Simulation summary

Within PBE0-D3(BJ)//ωB97X-D3(BJ), the gas-phase protonolysis of the hfac ligand of Rh(hfac)(CO)2 by HCl, forming RhCl(CO)2 and Hhfac (Hhfac: hexafluoroacetylacetone (enol), hfac: hexafluoroacetylacetonate) (remark: the same calculation in ωB97M-V missed its lab check on activation energies; the saddle lies below the separated products) is found to have a ΔH‡ (298 K, singlet path, vs. separated reactants) of 52.1 kJ mol⁻¹.
Within r2SCAN-D4//ωB97X-D3(BJ), the bimolecular oxidative-addition reaction between CoH(PF3)3(g) and CH4(g) producing CoH2(CH3)(PF3)3(g) (remark: the same calculation in ωB97M-V missed its lab check on activation energies) is found to have a ΔH‡ (298 K, singlet path, vs. separated reactants) of 18.0 kJ mol⁻¹.